Computed values

PET-OMat-S (machine-learned potential) predicts that the (100) surface of Co2Cu5 (C2/m) (12.3 Å film) has a surface energy of 1.83 J/m^2.
MACE-MPA-0 (machine-learned potential) predicts that the PdAg₄Sn(010) surface (C2/m) (6.4 Å film) has a surface energy of 0.80 J/m^2.
In experiments on Pd (fcc, Fm-3m), the mean surface energy is 2.1 J/m². MACE-MPA-0 (machine-learned potential) predicts that the (111) surface of Pd (palladium) (4.5 Å film) has a surface energy of 1.32 J/m^2.
r²SCAN+SOC predicts that the SrPd₂Au₄(100) surface (I4/mmm) (10.4 Å film) (remark: doubtful: it includes the strain energy of another functional's geometry) has a surface energy of 1.07 J/m^2.
MACE-MPA-0 (machine-learned potential) predicts that the Co₄PtNi(110) surface (Pmm2) (8.2 Å film) has a surface energy of 1.94 J/m^2.
HSE gives the Al₃PAs₂(010) surface (Cmc2₁) (10.3 Å film) a surface energy of 0.77 J/m^2.
vdW-DF3-opt1 predicts that the (11-20) surface of In3AlN4 (R-3m) (8.0 Å film) (remark: doubtful: it includes the strain energy of another functional's geometry) has a surface energy of 1.79 J/m^2.
LDA predicts that the (111) surface of CmPd3 (Pm-3m) (4.7 Å film) (remark: not the ground state; doubtful: it includes the strain energy of another functional's geometry) has a surface energy of 1.60 J/m^2.
GGA-PBEsol predicts that the ordered Ba₀.₅Sr₀.₅Se₀.₅Te₀.₅(112̄0) surface (R3m) (7.0 Å film) has a surface energy of 0.67 J/m^2.
GGA-PBEsol gives the (100) surface of LaNiCuSi2 (P4/nmm) (4.1 Å film) a surface energy of 1.51 J/m^2.
r²SCAN gives the (001) surface of Ti2As (Pnma) (8.1 Å film) a surface energy of 1.85 J/m^2.
LDA predicts that the LaScGa₂(110) surface (Fm3̄m) (12.5 Å film) (remark: doubtful: it includes the strain energy of another functional's geometry) has a surface energy of 1.17 J/m^2.